Simulation summary

When ScMgIrZn (space group No. 216) is calculated with r2SCAN meta-GGA, the Sc 3d contribution to N(E_F) in states per eV per Sc atom is 0.79, the Ir 5d contribution to N(E_F) in states per eV per Ir atom is 0.45 and the Zn 3d contribution to N(E_F) in states per eV per Zn atom is 0.012.